{"formula": "ZnIn2Cl4", "sg": "C2/m", "xc": "DD-RSH-CAM", "calculated smallest direct gap [eV]": 3.633}
{"formula": "In2Al3N5", "sg": "R3m", "xc": "vdW-DF-cx", "calculated smallest direct gap [eV]": 0.947}
{"formula": "MgCa3O4", "sg": "P-43m", "xc": "AM05", "calculated smallest direct gap [eV]": 3.019}
{"formula": "NaMgAsO4", "sg": "I-4", "case": "at 5 GPa", "xc": "TASK", "calculated smallest direct gap [eV]": 6.896}
{"formula": "GaIn5P5As", "sg": "P3m1", "case": "+1% biaxial strain in the (11-20) plane", "xc": "PBEsol0", "calculated smallest direct gap [eV]": 1.379}
{"formula": "Ga2InP3", "sg": "P3m1", "xc": "DD-PBE0", "calculated smallest direct gap [eV]": 1.504}
{"formula": "Zn2Hg2BeSe5", "sg": "I-4m2", "case": "-1.2% uniaxial strain along [100]", "xc": "rev-vdW-DF2", "calculated smallest direct gap [eV]": 0.283}
{"formula": "Li2SnO3", "sg": "Cmmm", "xc": "optB86b-vdW", "calculated smallest direct gap [eV]": 2.557}